{"compound": "Rb4HCl3", "space_group": "P4/mmm", "system": "(110) surface, 6.5 Å film", "method": "DFT-PBEsol", "VBM depth below vacuum [eV]": 3.96}